| crystal | space group | system | theory | lowest q = 0 optical phonon frequency ν_opt (minus sign if imaginary) [cm-1] |
|---|---|---|---|---|
| VIrGe | #216 | - | optB86b-vdW | 215.4 |
| TiPtNiZn | #119 | under uniaxial strain of -1.5% in the [100] direction | r2SCAN | 139.8 |